Formula & Symmetry & Case & Functional & Calculated E_g^dir [eV] & expt. \\
\hline
Na2HgI4 & I-4 & - & MS2 & 2.701 & - \\
cubic perovskite CaTiO3 & - & (001) in-plane biaxial strain of -1% & HSEsol & 3.827 & unstrained CaTiO3 (orthorhombic perovskite, Pnma): smallest direct gap 3.5 eV (Gamma-Gamma, approximate) \\